DFT results

Within B2GP-PLYP-D3(BJ)//ωB97X-D3(BJ), the gas-phase DEA pathway from Mn(CF3)(CO)5 to the fragment anion CF3⁻ and its neutral counterpart Mn(CO)5 (remark: not checked against measurements) is found to have a thermodynamic threshold energy at 0 K of 0.28 eV.
W on Zn's site with added H near the interface of amorphous HfO2 on amorphous InGaZn4O7 (0.3 Å into the amorphous HfO2 from interface 1) was studied in HSE06 (remark: one site in one model; the passivant doesn't stay bonded at the defect; this method missed its lab check), where its isotropic W-183 hyperfine coupling constant of the atom with the largest spin density, charge state +4 equals -161.4 MHz.
Within ωB97X-D3(BJ), gaseous GaMe3(thf)⁻ (doublet, in loosely held pieces, anion of: trimethyl(tetrahydrofuran)gallium) (remark: the ion is at best metastable) is found to have a zero-point vibrational energy of 6.088 eV.
Co on Mg's site in MgO (Fm-3m) (charge +2, spin 1/2, about D3d symmetry) was studied in PBEsol on HSE06 geometries (remark: a mean over unlike nuclei or directions; another electronic state than HSE06's), where its sum of Co atomic spin populations equals 0.81 electrons, its sum of Mg atomic spin populations equals 0.01 electrons and its sum of O atomic spin populations equals 0.18 electrons.
An O atom (of a hydroxyl; neighbours Ga at 1.99 Å (which has 5 O), Ga at 2.18 Å (6 O), In at 2.25 Å (6 O); H at 0.967 Å; 0.97 Å from the defect) at interstitial H (charge -1; as a hydroxyl; nearest metals Ga at 2.4 Å, Ga at 2.7 Å, In at 2.7 Å, Ga at 2.8 Å and In at 3.2 Å) in amorphous ternary oxide containing indium and gallium in a mole ratio of 1 to 5 was studied in r²SCAN ΔSCF (remark: a learned potential made the glass; it may ionize in a larger cell; metals trap two of the electrons, and in HSE06 such forms are almost never as stable as charge +1; without the cell's charged background, about 0.2 eV higher per unit of positive charge), where its ΔBE(O 1s) relative to the O mean in the defect-free film equals 1.57 eV.
An O atom (bonded to 2 Ga and 2 Zn; to 1 Ga and 2 Zn without the defect; 2.82 Å from the defect) at interstitial H (charge -1; as H on metal; nearest metals Ga at 1.6 Å, Ga at 2.5 Å, Zn at 2.7 Å, Ga at 2.8 Å and Zn at 3.0 Å) in amorphous Ga-Zn oxide (Ga:Zn = 1:1) was studied in HSE06 on r²SCAN geometries (remark: such values missed their lab check; a learned potential made the glass; usually not the lowest form at this charge; includes a lasting rearrangement of the glass), where its ¹⁷O quadrupole coupling C_Q (eQV_zz/h) equals 4.01 MHz.
the gas-phase protolysis WO2Cl2 + H2O2 → WO2(OOH)Cl + HCl was studied in transition-state theory with Eckart tunneling on ωB97M-V//ωB97X-D3(BJ) (remark: this method missed its lab check on rates), where its log10 of the fraction of collisions leading to reaction at 100 °C (high-pressure limit) equals -10.9, its log10 of the fraction of collisions leading to reaction at 200 °C (high-pressure limit) equals -9.8, its log10 of the fraction of collisions leading to reaction at 300 °C (high-pressure limit) equals -9.0 and its log10 of the fraction of collisions leading to reaction at 400 °C (high-pressure limit) equals -8.4.
Within RPBE//rev-vdW-DF2, the reaction chd* → cyclo[CH2CHCHCHCHCH]* + H* on Ru(0001) precovered with 3.1 Me-amd per nm² (1.59 nm² cell, Me-amd: N,N'-dimethylacetamidinate, chd: 1,3-cyclohexadiene) (remark: it binds differently on the clean surface; the clean surface's cell may differ in width) is found to have a difference in gas-referenced transition-state energy between the covered and clean surfaces (covered − clean) of 4.13 eV.
C incorporated on the Al sublattice in Ga3AlP4 (P-43m) (an ordered alloy) was studied in r²SCAN with HSE06 band edges (remark: a charge may not be stable; this method missed its lab check on levels), where its E_ZPL (hole capture, initial charge 0) equals 1.43 eV, its Franck-Condon shift dFC for capture of a hole by a center of charge 0 equals 0.75 eV, its average phonon energy ⟨ħω⟩ for hole trapping at a defect of charge 0 equals 22 meV, its lower bound on the HR factor for hole capture at charge 0 equals 34.5, its classical barrier height Eb for nonradiative h⁺ capture at q = 0 equals 0.15 eV and its PL band width W(300 K) for hole capture by the 0 state equals 0.48 eV.
S incorporated on the O sublattice in hafnium zirconate (Pc) (on the O site with 2 Hf + 1 Zr neighbours at a mean 2.11 Å, net spin 1 μB at charge +3 and 0 μB at charge +2, in a metastable form at charge +3) was studied in r²SCAN + one-dimensional multiphonon theory with HSE06 coupling (remark: one charge is never the lowest (negative U); one charge would lose its carrier to a band; the host also self-traps holes; from an extrapolated curve; such values missed their lab check badly, and real capture can be far faster), where its direct NMP hole capture cross section, 300 K, charge state +2 equals 3.4e-23 cm².
Within PBE0-D3(BJ)//ωB97X-D3(BJ), Ga(CH3)3 + CH3C(O)OH → Ga(CH3C(O)O)(CH3)2 + CH4 (protonolysis, gas phase) (remark: the same calculation in ωB97M-V missed its lab check on activation energies) is found to have an activation enthalpy ΔH‡ at 298 K for the singlet pathway from isolated reactants of -38.8 kJ mol⁻¹.
Within harmonic transition-state theory on r²SCAN+rVV10//rev-vdW-DF2, CH2CH* dissociation to CH2C* + H* at the (100) surface of rhodium (remark: the same calculation in rev-vdW-DF2 missed its lab check on barriers) is found to have a log10 of the forward rate coefficient in s⁻¹ at 200 °C of 9.7, a log10 of the forward rate coefficient in s⁻¹ at 300 °C of 10.4, a log10 of the forward rate coefficient in s⁻¹ at 400 °C of 10.8 and a log10 of the reverse rate coefficient in s⁻¹ per surface site at 300 °C, for unit coverages of the reacting species of 5.5.
A S-vacancy complex in diamond-cubic germanium (Fd-3m) (at the measured lattice, charge -1, spin 1/2, about Cs symmetry, nucleus: Ge with 4 Ge at 2.45 to 2.46 Å, 4.33 Å from the atom with the most spin, mean of 2 alike) was studied in DD-PBE0 on HSE06 geometries (remark: probably depends on the cell's size; sensitive to the k-mesh), where its spin density integrated over the atom's Voronoi cell equals 0.016 electrons.
Within HSE06 ΔSCF on r²SCAN geometries, an In atom (with a share of the trapped electrons; neighbours O at 2.18, 2.20, 2.35 and 2.49 Å; nearest metal In at 2.78 Å; 4.08 Å from the defect) at interstitial H (charge -1; as a hydroxyl; nearest metals Ga at 2.3 Å, Ga at 2.5 Å, Ga at 2.5 Å, Ga at 2.6 Å and In at 3.0 Å) in amorphous ternary oxide containing indium and gallium in a mole ratio of 1 to 2 (remark: not checked against measurements; a learned potential made the glass; metals trap two of the electrons, and in HSE06 such forms are almost never as stable as charge +1; includes a lasting rearrangement of the glass; without the cell's charged background, about 0.2 eV higher per unit of positive charge) is found to have a ΔBE(In 3d) relative to the In mean in the defect-free film of -0.59 eV.
the aqueous cleavage of the Sn-O bond of Sn(OH)3-OSn(OH)3 (a cluster model of SnO2) by HF2⁻ (2 further explicit waters, etchant at 1 mol/L, a path on which the metal first binds the new group) was studied in ωB97M-V/C-PCM//B3LYP-D4 (remark: this method missed its lab check; includes the metal's uptake of water; the metal may hold too few waters; forms with a further bridge, which can be much lower, were left out), where its G_rel of the product complex (25 °C, reference: infinitely separated reactants) equals -121.2 kJ mol⁻¹.
Within r2SCAN, an O atom (bonded to 1 In, 1 Ga and 1 Zn; 3.93 Å from the defect) at interstitial H (charge -1; as a hydroxyl; nearest metals Ga at 2.4 Å, Zn at 2.5 Å, In at 2.6 Å, In at 2.8 Å and In at 2.9 Å) in a-In–Ga–Zn–O with cation ratio In:Ga:Zn = 3:1:1 (remark: not checked against measurements; a learned potential made the glass; it may ionize in a larger cell; metals trap two of the electrons, and in HSE06 such forms are almost never as stable as charge +1; includes a lasting rearrangement of the glass; without the cell's charged background, about 0.2 eV higher per unit of positive charge; with the core hole its sign may differ) is found to have a ΔEB(O 1s, initial state) with respect to the pristine-film O average of -0.11 eV and an initial-state O 1s core-level binding energy shift relative to the same atom in the defect-free structure of 0.10 eV.
Within PBEsol, TiO2 in the anatase structure with 1 Ti vacancy accompanying 4 Ti-site P per 16 formula units (lowest arrangement found, stress-free, space group P1, the ideal anatase cell's axes a ≤ b, single domain at 0 K and fixed strain) (remark: the same calculation in r2SCAN+rVV10 missed its lab check) is found to have an orientationally averaged static dielectric constant of 22.4, a static relative permittivity along the a axis of 35.2, a static dielectric tensor component εbb of 17.4 and a static permittivity parallel to the c axis of 14.6.
Within r2SCAN, O on C's site next to a vacancy of C in C (Fd-3m) (net spin 0 μB at charge +2 and 1 μB at charge +1) (remark: may be a broken-symmetry spin state; one charge would lose its carrier to a band) is found to have a generalized coordinate change ΔQ, charge states +2/+1 of 0.35 amu^½ Å and a max. atomic displacement, +2/+1 of 0.04 Å.
A surface N atom (bonded to 2 H and Ga, and to Ga of the adsorbate; donating 2 H bonds to N; level with the adsorbate-free surface's top heavy atom) beside the adsorbed product of the step N-GaMe2* + NH3 → N-GaMe(NH2)* + CH4 (earlier: GaMe3 binds at N-H and loses Me as CH4) on (10-10)-oriented GaN whose outermost Ga atoms each carry one NH2 and whose outermost N atoms each carry one H (coverage 1.01 per nm²) was studied in r²SCAN ΔSCF on r²SCAN+rVV10 geometries (remark: its lab check passed, but had no case like this; the product may have lower forms), where its EB(N 1s) (adsorbate-free surface E_vac = 0, calibrated to one experimental line) equals 402.60 eV, its N 1s BE shift from the substrate signal equals 1.53 eV, its N 1s core-level shift excluding final-state screening, relative to the same line of the substrate equals 0.32 eV and its final-state (screening) contribution to the N 1s binding energy shift from the substrate line equals 1.21 eV.
A surface Au atom (bonded to 9 Au, and to Si of the adsorbate; 0.1 Å above the adsorbate-free surface's top heavy atom) beside the adsorbed product of the step SiH2Cl2 → SiH2Cl* + Cl* on bare Au(111) slab (coverage 0.86 per nm²) was studied in r²SCAN on r²SCAN+rVV10 geometries (remark: the real surface's full reconstruction is left out; the product may have lower forms), where its Bader effective charge of gold in the ground state equals -0.47 e and its Bader charge of Au with the core hole (hole charge included) equals -0.07 e.
An O atom (bonded to 1 In and 2 Ga; 3.95 Å from the defect) at interstitial H (charge +1; as a hydroxyl; nearest metals Ga at 2.3 Å, Zn at 2.3 Å, Ga at 2.4 Å, Ga at 2.5 Å and In at 2.8 Å) in a-In–Ga–Zn–O with cation ratio In:Ga:Zn = 1:4:1 was studied in LAK on r²SCAN geometries (remark: such values missed their lab check; a learned potential made the glass), where its ¹⁷O quadrupole coupling C_Q (eQV_zz/h) equals 4.87 MHz.
Random substitution of rhodium by nitrogen in rhodium monosilicide (Pnma) (6.0 per 100 lattice sites, or 12% of the Rh sites) was studied in r²SCAN on PBEsol geometries (remark: many defects may have changed form on relaxing), where its density of states at the Fermi level equals 0.29 states/(eV atom).
Within PBEsol on r²SCAN geometries, Rh diffusion via vacancies in iridium monosilicide (Pnma) (on Ir's site, paired with a vacancy of Ir, axes b < a < c) (remark: the same calculation in r2SCAN missed its lab check; an upper bound) is found to have a Q at fixed vacancy concentration of 2.91 eV.
A pair made of Si incorporated on the Y sublattice and a H interstitial defect in cubic yttrium sesquioxide (charge +2, on the Y site with 6 O at 2.25 to 2.33 Å, atom: Si with 4 O at 1.68 to 1.69 Å, part of the defect) was studied in HSE06 ΔSCF on r²SCAN geometries (remark: such values missed their lab check; the frozen core may make Si's shifts 10 to 20% too large), where its Si 2p core-level binding energy shift relative to substitutional Si on the Y site in charge state +1 equals 0.26 eV.